triclinic C₁₄H₁₂N₂S₄ [P1̄, no. 2], pressurized to 2 GPa
functional: r2SCAN+D3(BJ)
remark: without LO-TO splitting
highest optical phonon frequency at Γ: 3244 cm-1

orthorhombic ordered InAs₀.₅P₀.₅ [Imma, no. 74]
functional: DFT-LDA
remark: doubtful: it includes the strain energy of another functional's geometry
formation energy from the elements: -0.05 eV per atom